Simulation summary

Calculations on monoclinic ordered NiGe0.25Si0.75 in P21/m with r²SCAN yield a mean Ni on-site force constant of 166 N/m, a mean Ge on-site force constant of 174 N/m and a mean Si on-site force constant of 165 N/m.
With r²SCAN and r²SCAN+rVV10, we obtain for tetragonal Ag4HfTe4 in I-42m a high-frequency dielectric constant of 7.85, an ionic part of the relative permittivity of 1.07, an index of refraction (n) of 2.80, a birefringence magnitude of 0.000, a R (below Eg) of 0.225 and an optical polarizability of 44.3 Å³ per formula unit.
With r²SCAN, we obtain for orthorhombic ZrRhGe in Pnma a ρa(300 K) of 100 μΩ·cm, a 300 K resistivity in the b direction of 76 μΩ·cm and a ρc(300 K) of 69 μΩ·cm.
Calculations on AgCr(SO4)2 in C2/m with r²SCAN+U yield a mean Ag on-site force constant of 42 N/m, a mean Cr on-site force constant of 362 N/m, a mean S on-site force constant of 1198 N/m and a mean O on-site force constant of 370 N/m.
With r²SCAN, we obtain for CuBSe2 in Pna21 (remark: signs depend on the cell's orientation) a piezoelectric coefficient d15 of -0.9 pC/N, a piezoelectric coefficient d24 of -1.6 pC/N, a piezoelectric coefficient d31 of -0.2 pC/N, a piezoelectric coefficient d32 of -0.5 pC/N and a piezoelectric coefficient d33 of 1.1 pC/N.
With r²SCAN, we obtain for tetragonal Ca2LaAgF8 in I4/mmm (absolute temperature 300 K) a phonon frequency below which 50% of the heat is carried for a grain size of 100 nm of 65 cm^-1 and a phonon frequency below which 90% of the heat is carried for a grain size of 100 nm of 233 cm^-1.
With r²SCAN, we obtain for MgCrN2 in P63/mmc (at 600 K) a median mean free path of heat carriers of 20 nm, a median phonon group velocity (heat-carrying modes) of 5.3 km/s and a median lifetime of the phonons responsible for heat conduction of 3.7 ps.
With r²SCAN+rVV10, we obtain for Rb3Au3Sb2 in R-3m a Rb RMS displacement per axis at 298 K of 0.178 angstrom, an Au RMS displacement per axis at 298 K of 0.191 angstrom and a Sb RMS displacement per axis at 298 K of 0.147 angstrom.
With r²SCAN, we obtain for rhombohedral TlBS2 in R-3m a high-frequency dielectric constant of 6.66, an ionic part of the relative permittivity of 11.8, an index of refraction (n) of 2.58, a birefringence magnitude of 0.141, a R (below Eg) of 0.195 and an optical polarizability of 13.4 Å³ per formula unit.
With r²SCAN + SOC, we obtain for tetragonal Ag2BeSnS4 in I-4 a ratio of a-axis electrical conductivity to relaxation time at 900 K without doping of 0.0018 ×10¹⁸ per Ω m s and an undoped electrical conductivity over relaxation time along the c axis at 900 K of 0.0018 ×10¹⁸ per Ω m s.
Calculations on orthorhombic tellurium trioxide (TeO3) in Pnma with r²SCAN yield a phonon cutoff frequency of 889 cm^-1, a highest zone-center longitudinal optical phonon frequency of 889 cm^-1, an average phonon frequency ⟨ω⟩ of 416 cm^-1, a Debye temperature θD from the average phonon frequency of 797 K, a largest gap in the vibrational density of states (VDOS) of 123 cm^-1 and a zero-point vibrational energy (ZPVE) of 77.3 meV per atom.
With r²SCAN, we obtain for pre-perovskite lead titanate in I4/m (absolute temperature 300 K) a cubic anharmonic force as a percentage of the harmonic force at classical thermal displacements of 16, a four-phonon percentage of the total scattering rate of heat-carrying phonons of 23 and an off-diagonal contribution to lattice thermal conductivity in percent of 29.
Calculations on monoclinic InCrO4F in C2/m with r²SCAN yield a volume of 16 A^3/atom.
With r²SCAN, we obtain for Na5GdMo4O16 in I41/a (at 300 K) a lattice thermal conductivity of 1.4 W m⁻¹ K⁻¹, a kL (no isotope scattering) of 1.4 W m⁻¹ K⁻¹, a lattice thermal conductivity at a grain size of 100 nm of 1.2 W m⁻¹ K⁻¹, a lattice contribution to the thermal diffusivity of 0.61 mm²/s, a heat capacity at constant volume (Cv) of 2.24 MJ/(m³ K) and an anharmonic linewidth/frequency (heat-capacity-weighted, %) of 4.1.
Calculations on BaAgNiF6 in C2 with r²SCAN+U and HSE06 yield a static dielectric constant of 9.
With HSE06 + SOC, we obtain for electron carriers in monoclinic La4N2Se2S in C2/m a S at carrier concentration 1e+18 cm⁻³ and T = 300 K of -563 uV/K, a S at carrier concentration 1e+19 cm⁻³ and T = 300 K of -365 uV/K, a S at carrier concentration 1e+20 cm⁻³ and T = 300 K of -170 uV/K and a S at carrier concentration 1e+21 cm⁻³ and T = 300 K of -35 uV/K.
With r²SCAN + SOC, we obtain for Sr5Bi2OS in P4/mmm (remark: The undoped crystal's own electrons and holes change the coefficient by 10 μV/K or more up to 10¹⁸ per cm³ at 900 K, and the second set's often at heavier doping and lower temperature too. Those values hang on the gap, and on giving electrons and holes the same relaxation time. r2SCAN usually makes a gap too narrow. HSE06 gives these bands a gap of 0.90 eV) a Seebeck coefficient S of the undoped material at 600 K of 131 uV/K and a Seebeck coefficient S of the undoped material at 900 K of 83 uV/K.
With r²SCAN, we obtain for orthorhombic LaGe5 in Immm a Δa/a (%) per 1% ΔV/V of 0.31, an axial strain εb (%) at a volume strain of 1% of 0.28 and a Δc/c0 in percent at a ΔV/V0 of 1% of 0.41.
Calculations on CrUO4 in Pbcn with r²SCAN+U yield an average phonon frequency of the Cr atoms of 318 cm^-1, an average phonon frequency of the U atoms of 144 cm^-1 and an average phonon frequency of the O atoms of 412 cm^-1.
Calculations on holes in LiNbO2 in R3m with HSE06 + SOC yield a (PF/τ)_max (600 K, abs(S) ≥ 100 μV/K) of 10 ×10¹⁰ W/(m K² s) and a (PF/τ)_max (900 K, abs(S) ≥ 100 μV/K) of 26 ×10¹⁰ W/(m K² s).
Calculations on monoclinic Ca2AlVO5 in Cm (absolute temperature 300 K) with r²SCAN+U yield a phonon frequency below which 50% of the heat is carried for a grain size of 100 nm of 110 cm^-1 and a phonon frequency below which 90% of the heat is carried for a grain size of 100 nm of 436 cm^-1.
With r²SCAN+rVV10, we obtain for monoclinic Bi(HSeO3)(SeO3) in Cc a cV(298 K) of 0.383 kJ/(kg K).
With r²SCAN, we obtain for orthorhombic Sc3AlO6 in Cmc21 (remark: signs depend on the cell's orientation) a purely electronic Pockels coefficient r33 of 0.49 pm/V, a purely electronic Pockels coefficient r23 of -0.10 pm/V, a purely electronic Pockels coefficient r51 of -0.26 pm/V, a purely electronic Pockels coefficient r13 of -0.26 pm/V and a purely electronic Pockels coefficient r42 of -0.10 pm/V.
With r²SCAN, we obtain for monoclinic KYGeS4 in P21 a NLO coefficient d_powder of 4.08 pm/V, a maximum SHG coefficient d for parallel pump and harmonic polarizations of 9.66 pm/V and a Miller's delta of 0.092 pm/V.